Simulation summary

LaRh₂Sb₂ [P4/nmm] (element: La) was studied in a learned potential, harmonic, on a structure that the potential relaxed and DFT didn't, where its MLIP-predicted lowest ω_opt(Γ) (< 0 if imaginary) equals 61 cm-1, its MLIP highest zone-center phonon frequency without the non-analytical correction equals 246 cm-1, its lowest cell-doubling zone-boundary phonon frequency (MLIP, imaginary modes shown as negative) equals 33 cm-1, its MLIP minimum phonon frequency ω_min (negative if imaginary, otherwise 0) equals 0 cm-1, its phonon ω_max (MLIP) equals 247 cm-1 and its average phonon frequency from a machine-learning interatomic potential equals 138 cm-1. Na₃VSe₂S₂ [Cc] was studied in a learned potential, harmonic, on a structure that the potential relaxed and DFT didn't, where its MLIP-predicted lowest ω_opt(Γ) (< 0 if imaginary) equals 41 cm-1, its MLIP highest zone-center phonon frequency without the non-analytical correction equals 512 cm-1, its lowest cell-doubling zone-boundary phonon frequency (MLIP, imaginary modes shown as negative) equals 29 cm-1, its MLIP minimum phonon frequency ω_min (negative if imaginary, otherwise 0) equals 0 cm-1, its phonon ω_max (MLIP) equals 513 cm-1 and its average phonon frequency from a machine-learning interatomic potential equals 170 cm-1. Within a learned potential, harmonic, on a structure that the potential relaxed and DFT didn't, Ti₃N₂H [R3m] is found to have a MLIP-predicted lowest ω_opt(Γ) (< 0 if imaginary) of 174 cm-1, a MLIP highest zone-center phonon frequency without the non-analytical correction of 1605 cm-1, a lowest cell-doubling zone-boundary phonon frequency (MLIP, imaginary modes shown as negative) of 83 cm-1, a MLIP minimum phonon frequency ω_min (negative if imaginary, otherwise 0) of 0 cm-1, a phonon ω_max (MLIP) of 1616 cm-1 and an average phonon frequency from a machine-learning interatomic potential of 556 cm-1. Na2GaAlSi2 [P-6m2] was studied in PET-MAD, harmonic (on a structure that the potential relaxed and DFT didn't), where its MLIP-predicted lowest ω_opt(Γ) (< 0 if imaginary) equals 67 cm-1, its MLIP highest zone-center phonon frequency without the non-analytical correction equals 494 cm-1, its lowest cell-doubling zone-boundary phonon frequency (MLIP, imaginary modes shown as negative) equals 38 cm-1, its MLIP minimum phonon frequency ω_min (negative if imaginary, otherwise 0) equals 0 cm-1, its phonon ω_max (MLIP) equals 496 cm-1 and its average phonon frequency from a machine-learning interatomic potential equals 203 cm-1. Within a learned potential, harmonic, on a structure that the potential relaxed and DFT didn't, Hf2Ta3Re [R-3m] is found to have a MLIP-predicted lowest ω_opt(Γ) (< 0 if imaginary) of 97 cm-1, a MLIP highest zone-center phonon frequency without the non-analytical correction of 249 cm-1, a lowest cell-doubling zone-boundary phonon frequency (MLIP, imaginary modes shown as negative) of 69 cm-1, a MLIP minimum phonon frequency ω_min (negative if imaginary, otherwise 0) of 0 cm-1, a phonon ω_max (MLIP) of 249 cm-1 and an average phonon frequency from a machine-learning interatomic potential of 128 cm-1. RaAg₂Tl [Cmcm] was studied in PET-MAD, harmonic, on a structure that the potential relaxed and DFT didn't, where its MLIP-predicted lowest ω_opt(Γ) (< 0 if imaginary) equals -25 cm-1, its MLIP highest zone-center phonon frequency without the non-analytical correction equals 131 cm-1, its lowest cell-doubling zone-boundary phonon frequency (MLIP, imaginary modes shown as negative) equals -27 cm-1, its MLIP minimum phonon frequency ω_min (negative if imaginary, otherwise 0) equals -27 cm-1 and its phonon ω_max (MLIP) equals 131 cm-1. Within a learned potential, harmonic, on a structure that the potential relaxed and DFT didn't, ordered ZnGe₀.₅Si₀.₅N₂ [Pc] (element: Ge) is found to have a MLIP-predicted lowest ω_opt(Γ) (< 0 if imaginary) of 141 cm-1, a MLIP highest zone-center phonon frequency without the non-analytical correction of 899 cm-1, a lowest cell-doubling zone-boundary phonon frequency (MLIP, imaginary modes shown as negative) of 109 cm-1, a MLIP minimum phonon frequency ω_min (negative if imaginary, otherwise 0) of 0 cm-1, a phonon ω_max (MLIP) of 993 cm-1 and an average phonon frequency from a machine-learning interatomic potential of 468 cm-1. Within a learned potential, harmonic, on a structure that the potential relaxed and DFT didn't, Na₃VSeS₃ [Cc] is found to have a MLIP-predicted lowest ω_opt(Γ) (< 0 if imaginary) of 33 cm-1, a MLIP highest zone-center phonon frequency without the non-analytical correction of 514 cm-1, a lowest cell-doubling zone-boundary phonon frequency (MLIP, imaginary modes shown as negative) of 29 cm-1, a MLIP minimum phonon frequency ω_min (negative if imaginary, otherwise 0) of 0 cm-1, a phonon ω_max (MLIP) of 514 cm-1 and an average phonon frequency from a machine-learning interatomic potential of 183 cm-1. lithium borofluoride [C222₁] was studied in a learned potential, harmonic, on a structure that the potential relaxed and DFT didn't, where its MLIP-predicted lowest ω_opt(Γ) (< 0 if imaginary) equals 32 cm-1, its MLIP highest zone-center phonon frequency without the non-analytical correction equals 1150 cm-1, its lowest cell-doubling zone-boundary phonon frequency (MLIP, imaginary modes shown as negative) equals 26 cm-1, its MLIP minimum phonon frequency ω_min (negative if imaginary, otherwise 0) equals 0 cm-1, its phonon ω_max (MLIP) equals 1204 cm-1 and its average phonon frequency from a machine-learning interatomic potential equals 462 cm-1. Within a learned potential, harmonic, on a structure that the potential relaxed and DFT didn't, Cs₂Ti₃O₇ [P4̄2₁m] is found to have a MLIP-predicted lowest ω_opt(Γ) (< 0 if imaginary) of 37 cm-1, a MLIP highest zone-center phonon frequency without the non-analytical correction of 915 cm-1, a lowest cell-doubling zone-boundary phonon frequency (MLIP, imaginary modes shown as negative) of 36 cm-1, a MLIP minimum phonon frequency ω_min (negative if imaginary, otherwise 0) of 0 cm-1, a phonon ω_max (MLIP) of 969 cm-1 and an average phonon frequency from a machine-learning interatomic potential of 339 cm-1. GaBrCl₂ [C2/m] was studied in PET-MAD, harmonic (on a structure that the potential relaxed and DFT didn't), where its MLIP-predicted lowest ω_opt(Γ) (< 0 if imaginary) equals 20 cm-1, its MLIP highest zone-center phonon frequency without the non-analytical correction equals 434 cm-1, its lowest cell-doubling zone-boundary phonon frequency (MLIP, imaginary modes shown as negative) equals 6 cm-1, its MLIP minimum phonon frequency ω_min (negative if imaginary, otherwise 0) equals 0 cm-1, its phonon ω_max (MLIP) equals 452 cm-1 and its average phonon frequency from a machine-learning interatomic potential equals 152 cm-1. Ir₂GaGe [P2₁/m] was studied in a learned potential, harmonic, on a structure that the potential relaxed and DFT didn't, where its MLIP-predicted lowest ω_opt(Γ) (< 0 if imaginary) equals 71 cm-1, its MLIP highest zone-center phonon frequency without the non-analytical correction equals 280 cm-1, its lowest cell-doubling zone-boundary phonon frequency (MLIP, imaginary modes shown as negative) equals 43 cm-1, its MLIP minimum phonon frequency ω_min (negative if imaginary, otherwise 0) equals 0 cm-1, its phonon ω_max (MLIP) equals 281 cm-1 and its average phonon frequency from a machine-learning interatomic potential equals 169 cm-1.